Within r2SCAN, Mg₃WO₆ in R3̄ is found to have a shear modulus of 73 GPa and a modulus of elasticity of 188 GPa.

Within r2SCAN+rVV10, Y₃BiTe₃ in P2₁/m is found to have a shear modulus of 24 GPa and a modulus of elasticity of 61 GPa.

Within r2SCAN, MnCo₃ in Fm3̄m is found to have a shear modulus of 103 GPa and a modulus of elasticity of 260 GPa.

Hf₄NbGe₄ in Pnma was studied in r2SCAN, where its shear modulus equals 85 GPa and its modulus of elasticity equals 215 GPa.

Na₂MgSnS₄ in C2 was studied in r2SCAN+rVV10, where its shear modulus equals 17 GPa and its modulus of elasticity equals 40 GPa.

Co2ZnGe in Fm-3m was studied in r2SCAN, where its shear modulus equals 85 GPa and its modulus of elasticity equals 221 GPa.

Within r2SCAN+D3, Sb₂TeSe₂ in R3̄m is found to have a shear modulus of 21 GPa and a modulus of elasticity of 52 GPa.

Within r2SCAN, Ta₅Ge₃ in I4/mcm is found to have a shear modulus of 107 GPa and a modulus of elasticity of 275 GPa.

ordered SiTe₀.₅S₀.₅ in Pm was studied in r2SCAN+rVV10, where its shear modulus equals 20 GPa and its modulus of elasticity equals 47 GPa.

Within r2SCAN, SmFeAl₄ in P2₁/m is found to have a shear modulus of 58 GPa and a modulus of elasticity of 143 GPa.

Sr₇GeN₆ in Pbcn was studied in r2SCAN, where its shear modulus equals 42 GPa and its modulus of elasticity equals 105 GPa.

Within r2SCAN+rVV10, HgNb₆Te₈ in P3̄ is found to have a shear modulus of 46 GPa and a modulus of elasticity of 114 GPa.

Within r2SCAN, Sc₄TaN₅ in I4/m is found to have a shear modulus of 185 GPa and a modulus of elasticity of 443 GPa.

Within r2SCAN+U, TlGdMo₂O₈ in Pbcn is found to have a shear modulus of 15 GPa and a modulus of elasticity of 39 GPa.

LaIn₂Bi in P4/mmm was studied in r2SCAN+rVV10, where its shear modulus equals 24 GPa and its modulus of elasticity equals 64 GPa.

Within r2SCAN, CdBe₃Se₄ in R3m is found to have a shear modulus of 37 GPa and a modulus of elasticity of 94 GPa.

Within r2SCAN+rVV10, YSCl in Pmmn is found to have a shear modulus of 18 GPa and a modulus of elasticity of 45 GPa.

PbSe₃ in P2₁/m was studied in r2SCAN+rVV10, where its shear modulus equals 10 GPa and its modulus of elasticity equals 25 GPa.

La₅IrSe₄ in I4/m was studied in r2SCAN, where its shear modulus equals 27 GPa and its modulus of elasticity equals 70 GPa.

Nb₄Ni₃ in P6/mmm was studied in r2SCAN, where its shear modulus equals 110 GPa and its modulus of elasticity equals 279 GPa.

VOCl in Pmmn was studied in r2SCAN+U+rVV10, where its shear modulus equals 29 GPa and its modulus of elasticity equals 72 GPa.

Within r2SCAN+rVV10, PrBiSe₂ in R3̄m is found to have a shear modulus of 12 GPa and a modulus of elasticity of 33 GPa.

Within r2SCAN, HfNiAl in P6̄2m is found to have a shear modulus of 79 GPa and a modulus of elasticity of 203 GPa.

YBi₂O₄I in P4/mmm was studied in r2SCAN+rVV10, where its shear modulus equals 45 GPa and its modulus of elasticity equals 112 GPa.

Within r2SCAN, Sr5Nb5O17 in Pnnm is found to have a shear modulus of 66 GPa and a modulus of elasticity of 167 GPa.

Within r2SCAN+rVV10, Fe₃Ge in Pm3̄m is found to have a shear modulus of 77 GPa and a modulus of elasticity of 201 GPa.

KTlSiSe₃ in C2/m was studied in r2SCAN+rVV10, where its shear modulus equals 8 GPa and its modulus of elasticity equals 20 GPa.

Sc₂SiTe in P6₃/mmc was studied in r2SCAN, where its shear modulus equals 45 GPa and its modulus of elasticity equals 113 GPa.

Within r2SCAN+rVV10, Sr₂TeBr₂ in R3̄m is found to have a shear modulus of 10 GPa and a modulus of elasticity of 25 GPa.

wurtzite cadmium(II) sulfide was studied in r2SCAN+rVV10, where its shear modulus equals 16 GPa and its modulus of elasticity equals 44 GPa. Experimentally, it has a shear modulus of 15 GPa (hexagonal, polycrystal, 293 K) and a Young's modulus of 42 GPa (hexagonal, 293 K, polycrystal average from single-crystal data).

Ta₂Os₆B in Fm3̄m was studied in r2SCAN, where its shear modulus equals 190 GPa and its modulus of elasticity equals 483 GPa.

Within r2SCAN+U, Mg₃Mn₂O₇ in Cmc2₁ is found to have a shear modulus of 111 GPa and a modulus of elasticity of 278 GPa.